Relaxed structures from a DFT study of a Si dangling bond (backed by three O) near the interface of SiO2 on Si0.75Ge0.25(110) strained to Si

They can include metastable forms and reference structures, such as a clean host or a free molecule. Learned potentials proposed many of the starting structures, and made any amorphous part.

A reaction's end (ClGe24H6O73Si128, net moment 1 μB), relaxed in r2SCAN:
232
Lattice="10.8886 0 0 0 11.5491 0 -0.1192 0.8476 31.2664" pbc="T T T"
Si 1.507 0.335 0.641
Si 1.506 4.105 0.563
Si 7.971 6.116 0.638
Si 7.952 2.179 0.674
Si 2.87 6.03 0.72
Si 1.491 7.906 0.651
Si 2.741 9.896 0.713
Si 2.906 2.22 0.796
Si 6.704 4.158 0.846
Si 6.693 8.057 0.839
Si 8.071 9.95 0.808
Si 6.641 0.238 0.864
Si 0.009 0.31 2.518
Si 9.505 2.212 2.487
Si 0.016 4.134 2.466
Si 9.499 6.043 2.469
Ge 0.027 7.964 2.564
Si 9.541 9.932 2.622
Si 4.035 6.058 2.743
Si 3.992 9.921 2.706
Si 5.352 0.262 2.79
Si 4.055 2.199 2.804
Ge 5.416 4.139 2.817
Ge 5.394 8.011 2.8
Si 8.164 2.202 4.483
Si 1.286 4.171 4.496
Si 8.205 6.056 4.498
Si 1.242 0.28 4.552
Si 6.789 0.298 4.624
Si 2.667 6.057 4.622
Si 1.301 7.955 4.612
Ge 2.645 9.912 4.644
Ge 8.189 9.913 4.605
Ge 2.615 2.211 4.655
Si 6.863 4.14 4.668
Si 6.827 7.957 4.673
Si 10.852 0.253 6.516
Ge 9.468 2.177 6.492
Ge -0.021 4.159 6.498
Si 4.082 6.051 6.516
Si 9.498 6.097 6.469
Si 5.458 0.264 6.564
Ge 4.077 2.216 6.598
Si 5.471 4.152 6.56
Si -0.025 7.988 6.551
Si 5.435 7.979 6.572
Si 4.083 9.906 6.568
Si 9.513 9.898 6.583
Ge 8.123 6.068 8.425
Ge 1.346 0.273 8.475
Si 6.789 0.271 8.492
Si 2.702 2.226 8.536
Si 8.123 2.195 8.473
Si 1.335 4.112 8.481
Si 6.774 4.108 8.497
Ge 2.716 6.056 8.48
Si 1.338 8.001 8.478
Si 6.749 8.011 8.525
Si 2.737 9.879 8.504
Si 8.145 9.904 8.499
Si 9.488 2.19 10.394
Si -0.014 4.089 10.407
Si 4.075 6.088 10.434
Ge 9.542 6.065 10.399
Si 0.015 8.022 10.431
Si 9.512 9.903 10.414
Si -0.036 11.823 10.438
Ge 5.403 11.818 10.446
Si 4.011 2.205 10.469
Ge 5.415 4.128 10.462
Si 5.428 7.99 10.478
Si 4.034 9.865 10.471
Si 8.131 2.192 12.32
Si 1.316 4.102 12.347
Si 2.676 2.188 12.396
Si 6.781 4.095 12.414
Ge 2.674 6.065 12.353
Ge 8.133 6.054 12.384
Si 1.305 8.02 12.407
Si 6.744 7.993 12.433
Si 2.704 9.9 12.418
Ge 8.161 9.9 12.385
Si 1.341 11.806 12.359
Si 6.774 11.834 12.4
Ge 9.517 2.215 14.249
Si 4.054 2.17 14.303
Si 5.422 4.071 14.331
Si 0.004 4.15 14.29
Ge 4.098 6.065 14.329
Si 9.525 6.062 14.309
Ge 0.014 11.78 14.347
Si 5.415 11.823 14.319
Si -0.031 7.979 14.354
Si 5.422 8.033 14.389
Si 4.028 9.918 14.387
Si 9.483 9.864 14.373
Si 1.455 4.095 16.142
Ge 8.068 6.052 16.195
Si 2.776 2.165 16.262
Ge 8.193 2.188 16.263
Si 6.733 4.087 16.27
Si 2.726 6.031 16.26
Si 8.074 9.905 16.258
Si 1.354 11.845 16.333
Si 6.748 11.822 16.251
Ge 1.305 7.968 16.361
Si 6.686 8.017 16.383
Si 2.709 9.918 16.377
Si 0.174 4.188 18.046
Si 9.507 5.935 18.047
Si 4.107 2.175 18.217
Si 9.66 2.315 18.166
Si 5.436 4.105 18.243
Si 4.028 5.987 18.201
Si 10.66 7.966 18.245
Si 9.412 9.965 18.162
Si 5.447 11.792 18.21
Si -0.034 11.805 18.256
Si 5.287 7.941 18.361
Si 3.998 9.968 18.384
H 3.181 2.16 19.39
O 8.616 2.741 19.371
O 8.6 5.496 19.36
O 1.029 4.334 19.464
O 3.081 5.999 19.549
O 6.435 11.729 19.529
O 6.382 4.105 19.603
O 8.535 10.107 19.556
O 0.848 11.574 19.628
O 6.111 7.667 19.785
O 3.122 10.267 19.763
Si 7.964 4.117 19.933
Si 1.893 5.331 20.409
Si 0.266 7.912 20.528
Si 7.434 10.866 20.457
Si 1.764 10.637 20.584
O 0.992 6.532 21.008
O 1.072 9.239 21.002
H 9.83 7.952 21.177
Si 6.121 8.187 21.312
O 6.663 9.712 21.294
O 8.29 4.102 21.49
O 8.095 11.913 21.495
O 2.492 4.478 21.627
O 4.638 8.22 21.979
O 1.95 11.449 21.958
O 6.989 7.205 22.287
O 4.947 3.968 22.525
O 3.101 2.08 22.593
Si 3.352 3.674 22.702
Si 8.735 4.589 22.943
Si 7.709 0.834 22.997
O 6.604 2.006 23.01
O 9.194 6.15 23.007
Si 2.082 0.963 23.166
O 9.975 3.716 23.466
Si 8.104 7.257 23.481
Si 6.075 3.423 23.569
Si 4.449 8.329 23.585
O 0.713 1.682 23.651
O 8.429 8.847 23.654
O 7.046 11.128 23.727
O 9.037 1.276 23.777
O 7.364 4.378 23.804
O 3.205 9.268 23.958
Si 10.215 2.287 24.192
O 2.908 4.076 24.217
O 4.112 6.855 24.187
O 5.819 8.914 24.243
Si 7.234 9.696 24.388
O 2.676 11.752 24.471
H 0.385 9.17 24.848
O 0.798 10.035 24.871
O 5.308 3.33 25
O 7.822 6.838 25.043
Si 2.398 10.236 24.976
Si 3.853 3.819 25.515
Si 3.577 6.686 25.711
O 10.129 2.54 25.799
O 1.978 6.98 25.8
O 7.594 9.897 25.957
O 10.28 7.187 26.123
Cl 6.374 1.041 26.325
O 9.094 4.902 26.345
O 3.948 5.232 26.294
Si 8.807 6.493 26.286
O 3.206 2.727 26.488
O 2.915 9.971 26.5
O 4.361 7.777 26.585
H 3.925 12.054 26.605
Si 0.806 7.066 26.911
Si 9.501 3.465 26.971
Si 6.76 10.755 27.046
Si 4.051 9.172 27.327
O 5.38 10.048 27.368
O 8.126 7.071 27.631
O 8.188 2.847 27.689
O 1.402 1.343 27.821
Si 2.675 2.323 27.948
O 0.904 5.808 27.893
O 1.031 8.35 27.852
O 10.539 3.616 28.204
O 7.533 10.88 28.443
O 9.899 12.052 28.57
O 2.221 3.679 28.723
O 9.726 9.446 28.726
Si 0.837 4.506 28.826
O 3.784 1.563 28.852
O 3.763 8.771 28.875
Si 7.511 3.398 29.047
O 7.468 4.996 28.985
Si 7.446 6.593 29.01
Si 0.573 12.151 28.983
O 5.976 2.924 29.14
O 5.92 7.139 29.096
Si 0.405 9.204 29.054
O 1.152 10.642 29.138
Si 8.979 10.83 29.11
Si 4.833 2.126 29.94
Si 4.751 7.951 29.877
O 8.326 7.069 30.3
O 0.681 1.353 30.415
O 8.361 2.932 30.359
O 0.577 4.902 30.374
O 0.539 8.512 30.506
O 3.821 6.926 30.718
O 8.877 10.92 30.714
O 5.538 0.945 30.79
H 3.574 10.775 30.845
O 4.014 3.089 30.95
O 5.493 9.006 30.855
H 5.613 5.032 30.995

A reaction's end (ClGe24H6O73Si128, net moment 1 μB), relaxed in r2SCAN:
232
Lattice="10.8886 0 0 0 11.5491 0 -0.1192 0.8476 31.2664" pbc="T T T"
Si 1.513 0.327 0.648
Si 1.497 4.089 0.57
Si 7.963 6.092 0.632
Si 1.478 7.901 0.635
Si 7.942 2.171 0.667
Si 2.849 6.021 0.73
Si 2.741 9.884 0.716
Si 2.903 2.213 0.804
Si 6.688 4.144 0.844
Si 6.697 8.04 0.848
Si 8.062 9.941 0.828
Si 6.63 0.229 0.858
Si 0.002 0.303 2.507
Si 9.495 2.2 2.474
Si 0.005 4.121 2.458
Si 9.492 6.031 2.461
Ge 0.016 7.955 2.548
Si 9.537 9.925 2.626
Si 4.023 6.052 2.745
Si 3.989 9.912 2.704
Si 5.348 0.253 2.787
Si 4.056 2.191 2.802
Ge 5.406 4.133 2.819
Ge 5.387 8.001 2.801
Si 1.233 0.276 4.542
Si 8.162 2.192 4.479
Si 1.276 4.167 4.493
Si 8.203 6.051 4.501
Si 6.787 0.292 4.621
Ge 2.607 2.206 4.649
Si 2.658 6.05 4.627
Si 1.289 7.944 4.603
Ge 2.635 9.904 4.64
Ge 8.183 9.903 4.611
Si 6.864 4.133 4.666
Si 6.822 7.946 4.677
Si 10.85 0.246 6.513
Ge 9.469 2.175 6.494
Ge -0.022 4.157 6.502
Si 4.08 6.045 6.514
Si 9.493 6.093 6.469
Si 10.861 7.98 6.545
Si 5.453 0.256 6.563
Ge 4.076 2.213 6.594
Si 5.471 4.149 6.559
Si 5.429 7.973 6.573
Si 4.077 9.899 6.566
Si 9.513 9.891 6.588
Ge 8.12 6.065 8.428
Ge 1.343 0.271 8.474
Si 6.788 0.267 8.493
Si 2.701 2.224 8.536
Si 8.122 2.193 8.478
Si 1.332 4.108 8.482
Si 6.773 4.105 8.494
Ge 2.713 6.052 8.48
Si 1.335 8.003 8.472
Si 6.747 8.013 8.524
Si 2.736 9.879 8.502
Si 8.145 9.902 8.502
Si 9.49 2.188 10.396
Si -0.013 4.085 10.409
Si 4.077 6.091 10.437
Ge 9.548 6.066 10.405
Si 0.019 8.022 10.432
Si 9.518 9.904 10.413
Si -0.032 11.824 10.44
Ge 5.404 11.818 10.447
Si 4.011 2.203 10.466
Ge 5.413 4.126 10.459
Si 5.427 7.991 10.478
Si 4.034 9.867 10.466
Si 8.134 2.192 12.323
Si 1.318 4.106 12.35
Si 2.679 2.189 12.397
Si 6.784 4.097 12.411
Ge 2.675 6.068 12.356
Ge 8.135 6.057 12.388
Si 1.304 8.021 12.404
Si 6.743 7.995 12.431
Si 2.707 9.898 12.417
Ge 8.162 9.901 12.385
Si 1.346 11.807 12.361
Si 6.775 11.838 12.403
Si 4.059 2.174 14.309
Ge 9.524 2.217 14.255
Si 5.427 4.076 14.329
Si 0.008 4.155 14.294
Ge 4.104 6.07 14.327
Si 9.531 6.066 14.308
Si -0.03 7.985 14.347
Si 5.418 11.825 14.329
Si 5.425 8.04 14.389
Si 4.028 9.924 14.391
Si 9.486 9.871 14.373
Ge 0.021 11.78 14.357
Si 1.459 4.1 16.145
Ge 8.078 6.06 16.202
Si 2.778 2.169 16.268
Ge 8.197 2.193 16.271
Si 6.742 4.095 16.265
Si 2.729 6.036 16.26
Si 8.082 9.915 16.26
Si 1.355 11.85 16.348
Si 6.749 11.826 16.266
Ge 1.312 7.977 16.356
Si 6.696 8.027 16.383
Si 2.712 9.927 16.381
Si 0.183 4.195 18.05
Si 9.519 5.943 18.054
Si 4.111 2.188 18.22
Si 9.668 2.323 18.168
Si 5.443 4.115 18.231
Si 4.035 5.998 18.194
Si 10.675 7.975 18.245
Si 9.419 9.969 18.161
Si 5.439 11.796 18.22
Si 5.288 7.955 18.344
Si -0.029 11.814 18.272
Si 3.986 9.973 18.388
H 3.196 2.181 19.404
O 8.634 2.744 19.394
O 8.623 5.504 19.384
O 1.034 4.349 19.479
O 6.39 4.116 19.6
O 3.105 6.012 19.561
O 8.524 10.09 19.559
O 6.414 11.723 19.563
O 0.839 11.592 19.67
O 6.106 7.686 19.789
O 3.111 10.253 19.789
Si 7.97 4.123 19.923
Si 1.902 5.356 20.401
Si 0.265 7.923 20.521
Si 7.429 10.85 20.451
Si 1.756 10.636 20.597
O 1.009 6.555 21.02
O 1.041 9.257 21.054
H 9.831 7.945 21.183
Si 6.119 8.193 21.307
O 6.678 9.713 21.342
O 8.261 4.104 21.499
O 8.108 11.883 21.507
O 2.503 4.515 21.64
O 4.643 8.236 22.003
O 1.955 11.431 22.002
O 6.979 7.205 22.296
O 4.971 3.993 22.532
O 3.124 2.101 22.559
Si 3.37 3.697 22.683
Si 8.755 4.588 22.929
Si 7.735 0.842 22.982
O 6.621 2.007 23.021
O 9.207 6.149 23.011
Si 2.127 0.984 23.159
O 10.004 3.709 23.437
Si 8.112 7.254 23.462
Si 6.106 3.439 23.553
Si 4.456 8.334 23.6
O 8.44 8.858 23.624
O 0.755 1.669 23.699
O 9.067 1.27 23.768
O 7.4 4.37 23.826
O 7.05 11.179 23.797
O 3.229 9.287 24.004
Si 10.242 2.293 24.184
O 2.932 4.056 24.217
O 4.121 6.861 24.202
H 0.457 9.632 24.233
O 5.822 8.941 24.275
Si 7.248 9.698 24.344
O 2.801 11.802 24.463
O 5.337 3.294 24.991
O 7.8 6.859 25.023
O 0.87 10.012 25.012
Si 2.46 10.3 25.001
Si 3.878 3.8 25.507
H 5.192 0.718 25.727
Si 3.533 6.66 25.703
O 10.111 2.551 25.786
O 1.933 6.897 25.762
O 7.65 9.909 25.927
O 10.232 7.177 26.121
O 9.028 4.894 26.341
O 3.959 5.213 26.284
Si 8.765 6.49 26.28
Cl 6.24 1.066 26.417
O 3.307 2.64 26.462
O 3.002 10.138 26.53
O 4.246 7.789 26.595
Si 0.769 7.071 26.875
Si 9.467 3.463 26.962
Si 6.821 10.56 27.107
Si 4 9.173 27.36
O 5.403 9.982 27.358
O 8.148 2.793 27.65
O 8.061 7.087 27.606
O 1.404 1.351 27.766
O 1.054 8.377 27.777
Si 2.677 2.325 27.916
O 0.84 5.842 27.902
O 10.501 3.625 28.192
O 7.582 10.954 28.418
O 2.21 3.711 28.608
O 9.923 12.076 28.577
O 9.743 9.467 28.693
O 3.776 1.536 28.807
Si 0.814 4.516 28.805
O 7.427 4.974 28.896
O 3.753 8.805 28.905
Si 7.478 3.38 29.024
Si 7.399 6.572 28.992
Si 0.434 9.207 29.009
Si 0.609 12.163 28.962
O 5.946 2.884 29.079
O 5.872 7.127 29.061
O 1.176 10.648 29.076
Si 9.033 10.849 29.136
Si 4.808 2.107 29.926
Si 4.737 7.942 29.897
O 8.329 2.929 30.326
O 8.287 7.034 30.27
O 0.746 1.365 30.38
O 0.591 4.865 30.359
O 0.57 8.508 30.448
O 3.799 6.921 30.713
O 8.871 10.911 30.717
O 5.532 0.936 30.765
O 5.516 8.996 30.835
H 3.558 10.769 30.834
O 3.971 3.078 30.898
H 5.615 5.014 30.973

A reaction's end (ClGe24H6O73Si128, net moment 1 μB), relaxed in r2SCAN:
232
Lattice="10.8886 0 0 0 11.5491 0 -0.1192 0.8476 31.2664" pbc="T T T"
Si 1.521 0.283 0.637
Si 1.485 4.079 0.565
Si 7.975 6.076 0.639
Si 1.498 7.918 0.64
Si 7.94 2.157 0.66
Si 2.836 6.008 0.731
Si 2.784 9.873 0.749
Si 6.635 0.211 0.844
Si 2.887 2.193 0.779
Si 6.689 4.131 0.842
Si 8.078 9.93 0.805
Si 6.722 8.026 0.877
Si 0.006 0.289 2.495
Si 9.495 2.185 2.466
Si 0.006 4.103 2.457
Si 9.502 6.016 2.464
Ge 0.02 7.946 2.542
Si 9.54 9.916 2.614
Si 4.022 6.044 2.744
Si 4.024 9.899 2.729
Si 5.364 0.249 2.781
Si 4.045 2.173 2.783
Ge 5.399 4.119 2.81
Ge 5.404 7.981 2.822
Si 1.237 0.266 4.533
Si 8.17 2.183 4.474
Si 1.282 4.156 4.49
Si 8.209 6.036 4.503
Si 6.795 0.286 4.619
Ge 2.612 2.194 4.642
Si 2.661 6.041 4.628
Si 1.294 7.934 4.6
Ge 2.64 9.895 4.643
Ge 8.188 9.894 4.604
Si 6.864 4.121 4.658
Si 6.835 7.932 4.693
Si 10.855 0.239 6.507
Ge 9.475 2.169 6.491
Ge -0.013 4.149 6.501
Si 4.086 6.037 6.513
Si 9.5 6.081 6.469
Si -0.024 7.973 6.54
Si 5.459 0.249 6.559
Ge 4.081 2.205 6.588
Si 5.476 4.14 6.555
Si 5.435 7.966 6.581
Si 4.083 9.892 6.567
Si 9.517 9.885 6.581
Ge 8.126 6.058 8.426
Ge 1.347 0.267 8.471
Si 6.795 0.263 8.488
Si 2.706 2.218 8.532
Si 8.129 2.188 8.475
Si 1.339 4.102 8.48
Si 6.778 4.099 8.491
Ge 2.718 6.048 8.478
Si 1.34 7.997 8.468
Si 6.755 8.008 8.529
Si 2.739 9.874 8.502
Si 8.151 9.897 8.498
Si 9.496 2.187 10.391
Si -0.006 4.083 10.406
Si 4.082 6.089 10.435
Ge 9.553 6.063 10.402
Si 0.024 8.02 10.428
Si 9.524 9.903 10.41
Si -0.026 11.823 10.439
Ge 5.41 11.816 10.441
Si 4.016 2.2 10.462
Ge 5.418 4.124 10.456
Si 5.433 7.989 10.482
Si 4.039 9.864 10.465
Si 8.139 2.193 12.316
Si 1.324 4.108 12.347
Si 2.683 2.191 12.393
Si 6.79 4.098 12.409
Ge 2.682 6.069 12.355
Ge 8.14 6.059 12.385
Si 1.311 8.022 12.401
Si 6.749 7.996 12.436
Si 2.712 9.899 12.415
Ge 8.168 9.902 12.382
Si 1.351 11.808 12.36
Si 6.781 11.838 12.395
Ge 9.529 2.221 14.246
Si 4.065 2.179 14.303
Si 5.434 4.08 14.328
Si 0.012 4.159 14.289
Ge 4.111 6.074 14.327
Si 9.534 6.071 14.305
Si -0.024 7.988 14.344
Si 5.423 11.829 14.317
Si 5.432 8.045 14.397
Si 4.034 9.927 14.387
Si 9.491 9.874 14.37
Ge 0.025 11.785 14.357
Si 1.462 4.106 16.139
Ge 8.08 6.068 16.197
Si 6.757 11.831 16.249
Si 2.784 2.178 16.261
Ge 8.203 2.196 16.259
Si 6.748 4.1 16.264
Si 2.732 6.041 16.258
Si 8.089 9.919 16.259
Si 1.361 11.86 16.349
Ge 1.316 7.982 16.353
Si 6.698 8.034 16.399
Si 2.714 9.935 16.375
Si 0.182 4.2 18.041
Si 9.521 5.951 18.046
Si 4.116 2.197 18.212
Si 9.671 2.327 18.156
Si 5.448 4.124 18.232
Si 4.032 6.002 18.196
Si 10.679 7.982 18.242
Si 9.432 9.981 18.159
Si 5.448 11.81 18.199
Si -0.016 11.825 18.279
Si 5.271 7.967 18.361
Si 3.99 9.994 18.379
H 3.202 2.182 19.396
O 8.622 2.752 19.363
O 8.615 5.515 19.369
O 1.03 4.349 19.471
O 6.431 11.745 19.531
O 6.389 4.127 19.604
O 3.104 6.003 19.565
O 8.539 10.113 19.554
O 0.842 11.606 19.686
O 6.031 7.7 19.835
O 3.128 10.293 19.782
Si 7.973 4.13 19.913
Si 1.896 5.35 20.4
Si 7.443 10.887 20.437
Si 0.276 7.93 20.518
Si 1.771 10.648 20.6
O 1.005 6.553 21.015
O 1.082 9.251 21.034
H 9.845 7.971 21.181
Si 6.084 8.253 21.336
O 6.684 9.75 21.316
O 8.302 4.099 21.478
O 8.11 11.937 21.478
O 2.482 4.499 21.639
O 1.977 11.421 22.021
O 4.619 8.369 22.068
O 6.924 7.25 22.327
O 4.954 3.994 22.519
O 3.114 2.1 22.592
Si 3.36 3.7 22.689
Si 8.746 4.61 22.915
Si 7.715 0.86 22.966
O 6.591 2.015 22.999
O 9.171 6.179 22.986
Si 2.085 1.001 23.161
Si 6.092 3.444 23.548
O 9.997 3.76 23.464
Si 8.077 7.269 23.477
O 0.712 1.698 23.652
Si 4.497 8.381 23.672
O 8.451 8.849 23.674
O 7.07 11.152 23.72
O 9.034 1.317 23.755
O 7.385 4.386 23.789
Si 10.212 2.323 24.177
O 2.928 4.084 24.218
O 4.119 6.888 24.196
O 3.278 9.308 24.221
O 5.859 8.947 24.342
Si 7.284 9.734 24.397
O 2.676 11.831 24.526
H 0.393 9.235 24.897
O 5.343 3.368 24.993
O 7.772 6.827 25.03
Si 2.391 10.344 25.03
O 0.812 10.081 25.075
Si 3.882 3.82 25.506
Si 3.494 6.656 25.672
O 1.889 6.891 25.7
O 10.122 2.548 25.786
O 7.675 9.985 25.954
O 10.216 7.177 26.093
Cl 6.162 1.005 26.326
O 3.927 5.238 26.291
Si 8.747 6.473 26.276
O 9.057 4.89 26.354
O 3.286 2.686 26.466
O 4.154 7.811 26.58
O 2.887 10.17 26.723
Si 0.747 6.998 26.844
Si 9.468 3.446 26.968
Si 6.775 10.783 27.031
O 5.437 9.952 27.304
Si 4.104 9.137 27.43
H 2.193 10.442 27.425
O 8.075 7.068 27.616
O 1.412 1.361 27.716
O 8.153 2.805 27.659
O 0.846 5.765 27.844
O 1.041 8.294 27.763
Si 2.692 2.333 27.913
O 10.509 3.575 28.204
O 7.531 10.926 28.429
O 9.916 12.036 28.539
O 2.209 3.68 28.664
O 9.735 9.456 28.663
O 1.23 10.608 28.741
O 3.763 1.513 28.807
Si 0.808 4.48 28.811
O 7.421 4.968 28.921
Si 0.413 9.184 28.948
Si 0.6 12.139 28.877
Si 7.47 3.369 29.019
Si 7.41 6.563 29.001
O 3.778 8.798 28.951
O 5.935 2.89 29.093
O 5.88 7.124 29.073
Si 8.98 10.829 29.099
Si 4.808 2.088 29.917
Si 4.758 7.911 29.943
O 0.774 1.198 30.346
O 8.327 2.916 30.323
O 0.576 4.888 30.349
O 8.299 7.032 30.278
O 0.606 8.629 30.429
O 3.796 6.886 30.719
O 8.884 10.883 30.692
O 5.526 0.916 30.761
H 3.567 10.758 30.838
O 3.969 3.057 30.894
O 5.511 8.967 30.887
H 5.616 5.008 30.973

A reaction's end (ClGe24H6O73Si128, net moment 1 μB), relaxed in r2SCAN:
232
Lattice="10.8886 0 0 0 11.5491 0 -0.1192 0.8476 31.2664" pbc="T T T"
Si 1.527 0.336 0.637
Si 1.51 4.091 0.551
Si 7.968 6.09 0.624
Si 1.473 7.907 0.646
Si 7.941 2.15 0.683
Si 2.846 6.028 0.729
Si 2.74 9.884 0.715
Si 2.926 2.217 0.784
Si 6.699 4.135 0.846
Si 6.711 8.042 0.816
Si 8.073 9.953 0.808
Si 6.619 0.218 0.882
Si 0.012 0.298 2.509
Si 9.501 2.195 2.488
Si 0.016 4.115 2.455
Si 9.499 6.025 2.457
Ge 0.017 7.953 2.563
Si 9.538 9.923 2.625
Si 4.034 6.057 2.741
Si 3.988 9.909 2.708
Si 5.341 0.253 2.807
Si 4.06 2.198 2.801
Ge 5.418 4.136 2.821
Ge 5.403 8.006 2.781
Si 1.241 0.27 4.546
Si 8.161 2.193 4.485
Si 1.284 4.162 4.489
Si 8.206 6.047 4.491
Si 6.787 0.289 4.632
Ge 2.612 2.203 4.648
Si 2.667 6.05 4.621
Si 1.295 7.944 4.61
Ge 2.641 9.899 4.645
Ge 8.187 9.905 4.609
Si 6.864 4.134 4.671
Si 6.827 7.948 4.665
Si 10.852 0.246 6.514
Ge 9.468 2.17 6.492
Ge -0.021 4.152 6.495
Si 4.08 6.044 6.517
Si 9.496 6.09 6.466
Si 5.454 0.257 6.568
Ge 4.074 2.209 6.594
Si 5.469 4.145 6.562
Si 5.435 7.972 6.567
Si 10.861 7.98 6.553
Si 4.08 9.897 6.568
Si 9.512 9.891 6.586
Ge 8.121 6.061 8.423
Ge 1.345 0.267 8.475
Si 6.787 0.265 8.496
Si 2.7 2.221 8.535
Si 8.122 2.189 8.473
Si 1.333 4.107 8.48
Si 6.772 4.102 8.499
Ge 2.715 6.05 8.482
Si 1.335 7.995 8.48
Si 6.747 8.005 8.523
Si 2.736 9.873 8.505
Si 8.143 9.898 8.502
Si 9.486 2.186 10.394
Si -0.015 4.085 10.407
Si 4.074 6.085 10.436
Ge 9.54 6.061 10.398
Si 0.013 8.018 10.434
Si 9.511 9.899 10.419
Si -0.036 11.819 10.44
Si 4.009 2.201 10.47
Ge 5.414 4.124 10.465
Si 5.428 7.986 10.478
Si 4.033 9.861 10.473
Ge 5.402 11.814 10.45
Si 8.129 2.19 12.319
Si 1.315 4.101 12.349
Si 2.675 2.186 12.399
Si 6.779 4.093 12.42
Ge 2.673 6.064 12.355
Ge 8.132 6.052 12.384
Si 1.303 8.018 12.41
Si 6.742 7.992 12.435
Si 2.703 9.898 12.42
Ge 8.16 9.898 12.392
Si 1.341 11.804 12.363
Si 6.772 11.832 12.405
Ge 9.516 2.214 14.245
Si 4.053 2.17 14.308
Si 0.003 4.15 14.291
Si 5.422 4.07 14.34
Ge 4.098 6.065 14.332
Si 9.524 6.062 14.308
Si 5.413 11.822 14.326
Si -0.034 7.979 14.358
Si 5.423 8.033 14.394
Si 4.026 9.917 14.39
Si 9.482 9.865 14.384
Ge 0.013 11.78 14.353
Si 1.454 4.096 16.145
Ge 8.068 6.053 16.195
Si 2.776 2.166 16.268
Ge 8.193 2.187 16.257
Si 6.733 4.088 16.281
Si 2.725 6.031 16.262
Si 8.073 9.909 16.272
Si 1.352 11.846 16.342
Si 6.744 11.824 16.261
Ge 1.302 7.97 16.366
Si 6.686 8.02 16.39
Si 2.707 9.919 16.379
Si 9.508 5.939 18.047
Si 0.175 4.191 18.051
Si 4.106 2.181 18.226
Si 9.662 2.314 18.157
Si 4.028 5.992 18.203
Si 9.402 9.973 18.185
Si 5.442 11.796 18.223
Si 5.439 4.109 18.261
Si 10.655 7.973 18.251
Si -0.033 11.807 18.27
Si 5.281 7.947 18.366
Si 3.991 9.97 18.387
O 8.592 2.732 19.341
O 8.589 5.496 19.349
H 3.175 2.166 19.395
O 1.031 4.336 19.468
O 3.071 6.017 19.542
O 6.425 11.732 19.544
O 6.38 4.109 19.626
O 8.53 10.125 19.583
O 0.847 11.579 19.648
O 6.085 7.681 19.801
O 3.108 10.252 19.767
Si 7.97 4.111 19.928
Si 1.894 5.339 20.409
Si 0.258 7.912 20.53
Si 7.416 10.87 20.484
Si 1.76 10.632 20.597
O 0.987 6.534 21.012
O 1.052 9.242 21.026
H 9.819 7.949 21.171
Si 6.102 8.194 21.331
O 6.645 9.718 21.317
O 8.362 4.076 21.469
O 8.053 11.907 21.543
O 2.51 4.494 21.623
O 4.626 8.237 22.014
O 1.955 11.425 21.984
O 6.979 7.198 22.281
O 3.111 2.084 22.543
O 4.963 3.961 22.514
Si 3.369 3.675 22.688
Si 8.778 4.592 22.922
O 9.207 6.161 22.978
Si 7.703 0.834 23.052
O 6.581 1.993 23.075
Si 2.111 0.977 23.16
O 10.023 3.742 23.477
Si 8.103 7.249 23.465
O 0.732 1.68 23.636
Si 6.091 3.448 23.579
Si 4.455 8.349 23.623
O 8.431 8.836 23.648
O 9.059 1.309 23.756
O 7.401 4.378 23.76
O 7.112 11.131 23.855
O 3.236 9.315 24.016
Si 10.245 2.3 24.185
O 2.907 4.049 24.206
O 4.091 6.873 24.207
H 0.429 9.618 24.244
O 5.837 8.909 24.27
Si 7.262 9.665 24.462
O 2.719 11.799 24.475
O 5.34 3.501 25.015
O 7.798 6.799 25.014
O 0.851 9.964 25.033
Si 2.437 10.298 25.026
Si 3.85 3.853 25.516
Si 3.511 6.716 25.717
O 10.168 2.517 25.796
O 1.918 7.009 25.766
O 7.666 9.73 26.02
Cl 6.237 1.029 26.108
O 10.222 7.148 26.134
O 9.057 4.837 26.299
O 3.844 5.257 26.315
Si 8.773 6.427 26.257
O 3.291 2.688 26.471
O 4.274 7.823 26.591
O 2.934 10.114 26.563
Si 0.76 7.095 26.887
Si 9.507 3.429 26.957
H 6.024 1.698 27.181
O 5.379 10.082 27.335
Si 4.029 9.225 27.351
Si 6.956 9.775 27.486
O 8.071 6.957 27.61
O 8.203 2.793 27.685
O 1.42 1.349 27.785
O 0.986 8.376 27.837
Si 2.693 2.326 27.915
O 0.908 5.839 27.882
O 10.539 3.636 28.188
O 7.553 10.986 28.412
O 9.927 12.118 28.585
O 2.234 3.691 28.665
O 3.784 1.532 28.819
Si 0.85 4.524 28.793
O 9.706 9.513 28.751
O 3.758 8.784 28.894
Si 7.525 3.333 29.047
O 7.428 4.926 29.014
Si 7.397 6.525 29.005
Si 0.386 9.232 29.048
Si 0.605 12.175 28.97
O 5.997 2.801 29.084
O 5.858 7.04 29.097
O 1.158 10.658 29.134
Si 8.983 10.921 29.125
Si 4.824 2.075 29.927
Si 4.733 7.922 29.872
O 8.292 7.028 30.275
O 0.745 1.383 30.396
O 8.357 2.875 30.369
O 0.603 4.891 30.352
O 0.524 8.529 30.497
O 3.793 6.923 30.727
O 8.89 11.009 30.732
O 5.507 0.911 30.814
O 5.521 8.97 30.822
O 4.015 3.073 30.91
H 3.577 10.745 30.85
H 5.597 5.005 31.005
